| formula | space group | case | method | remark | result |
|---|---|---|---|---|---|
| LaYNb2O8 | C2 | neutral Nb vacancy (site 2 of 2), 24-atom cell, from the pure elements | r²SCAN | - | formation energy 17.49 eV |
| SrTi2B2O7 | R32 | - | GGA-PBEsol | - | formation energy -2.69 eV/atom |
| Ga2TeSe | P-6m2 | Bi-for-Te substitution, 1 in 8 | vdW-DF-cx | doubtful | net spin moment of the cell 0.425 μB; largest spin moment on one atom 0.104 μB |
| scandium aluminum nitride (Sc3AlN4) | R-3m | neutral N vacancy (next to 6 Sc), 32-atom cell, from the pure elements | r²SCAN | - | formation energy 4.41 eV |
| zincblende aluminium arsenide | F-43m | neutral Al vacancy, 54-atom cell | GGA-PBEsol | doubtful: the moment doesn't fit the electron count, so bands are partly filled on this k-mesh | net spin moment of the cell 1.25 μB; largest spin moment on one atom 0.092 μB |
| SnGe2Te3 | Cm | Sb-for-Sn substitution, 1 in 4 | GGA-PBE | - | substitution energy 0.96 eV |
| Hf3TiC4 | Pm-3m | Si substituting for C (next to 4 Hf and 2 Ti), 1 in 16 | r²SCAN | - | density of states within about 0.4 eV of the Fermi level 0.141 states/eV per atom |
| Janus PtSSe | P3m1 | - | optB88-vdW | doubtful | density of states within about 0.4 eV of the Fermi level 0.188 states/eV per atom |